{"formula": "amorphous SiO2 surface with 4.1 OH groups per nm²", "case": "band of the antisymmetric C-H stretch of CH3 bonded to C (4 modes per cell) at the reacting site before the step O-H* + (O)2Hf(NEtMe)2* → (O)3Hf(NEtMe)* + HNEtMe (earlier: Hf(NEtMe)4 binds at O-H and loses NEtMe as HNEtMe, then the grafted group loses NEtMe as HNEtMe to another O-H), simulation cell of 1.5 nm²", "xc": "r²SCAN+rVV10", "remark": "one small patch, and a learned potential made the glass", "mean internuclear distance r of the bonds taking part in the stretch [Å]": 1.093, "k_∥ (Cartesian, interatomic, along the bond) [eV/Å²]": 30.0}